First-principles data

compound & symmetry & theory & average volume per atom [A^3/atom] \\
\hline
Cu2SnSe2S & Cc, no. 9 & HSE06 hybrid DFT & 22.5 \\
Na2Al2Te3S & C2 & r2SCAN+rVV10 & 29.7 \\
SrPd2Bi2 & P21/m, no. 11 & r2SCAN+rVV10 & 25.1 \\
Nb2O2(Se2O5)(SeO3)2 & Pc, no. 7 & r2SCAN+rVV10 & 14.1 \\